DFT results

| crystal | space group | case | functional | remark | result |
|---|---|---|---|---|---|
| In8P6AsSb | Amm2 | neutral Sb-on-In antisite (next to 1 As, 2 P and 1 Sb), 32-atom cell, from the pure elements | PBEsol | - | formation energy 1.79 eV |
| orthorhombic Mn6FeCo5 (001) surface | Immm | 11.9 Å thick film | HISS | - | magnetic moment 2.78 μB/atom |
| rhombohedral Ti2GaC (11-20) surface | R-3m | 7.6 Å thick film | PBEsol | - | work function 3.33 eV |
| Ta4Pd | Fmmm | (010) surface, 6.7 Å film | HSE06 | doubtful: it includes the strain energy of another functional's geometry | surface energy 2.46 J/m2 |
| triclinic Mg3CdZn2Te6 | P1 | Sb_Te defect (site 5 of 6), 1 out of 24 | r2SCAN | - | substitution energy 2.20 eV |
| triclinic AgC4NH3I | P-1 | Al_C defect (site 3 of 4), 1 out of 16 | SCAN+rVV10 | - | net spin moment of the cell 1 μB; largest spin moment on one atom 0.308 μB |
| orthorhombic NiTeO4 (110) surface | Imma | 8.5 Å thick film | HISS | not the ground state | magnetic moment 0.17 μB/atom |
| tetragonal Fe8Sn (001) surface | I4/mmm | 5.3 Å thick film | HSE06 | - | density of states within about 0.2 eV of the Fermi level 0.305 states/eV per atom; spin polarisation near the Fermi level -8.20 %; largest spin moment on one atom 3.207 μB |